First-principles data

We ran PBEsol on a sheet of WTe₂ (tungsten ditelluride) (uniaxially strained by -3% along a shortest lattice vector) (remark: doubtful) and found that its harmonic average of the effective mass of holes over crystal directions is 0.423 mₑ.